Computed values

## 4H-silicon carbide, Sc(Si)–Sc(Si) complex, on two quasi-cubic Si lattice sites, total spin moment 0 μB in the 0 charge state and 1 μB in the -1 charge state, a metastable rather than ground state in the -1 charge state
DD-r2SCAN results
remark: the spin is unsure; may be a broken-symmetry spin state; such barriers missed their lab check, and real ones can be far lower
Marcus barrier for hole capture in charge state -1: 0.05 eV